SnV₄O₁₂ [#5] / DFT (r2SCAN) / electron effective mass m_n* (density of states): 12 m_0 / effective conduction band density of states (300 K): 1.1e+21 cm⁻³ / gap to the next-higher conduction band: 0.02 eV / hole effective mass m_h*: 8.9 m_0 / effective hole mass for density of states calculations: 7.5 m_0 / effective density of states in the valence band at 300 K: 5.1e+20 cm⁻³
CsK₃Tl₂Br₆ [#12] / r2SCAN+rVV10 / electron effective mass m_n* (density of states): 0.80 m_0 / effective conduction band density of states (300 K): 1.8e+19 cm⁻³ / gap to the next-higher conduction band: 0.04 eV / hole effective mass m_h*: 2.2 m_0 / effective hole mass for density of states calculations: 2.3 m_0 / effective density of states in the valence band at 300 K: 8.7e+19 cm⁻³